First-principles data

## MnRu4Al3 (Pmmm, No. 47)
r2SCAN meta-GGA results
Mn-site V_zz: 0.43 ×10²¹ V/m²
EFG asymmetry parameter η at the Mn site: 0.94
abs(C_Q) for Mn: 3.43 MHz
highest Mn NQR frequency: 0.915 MHz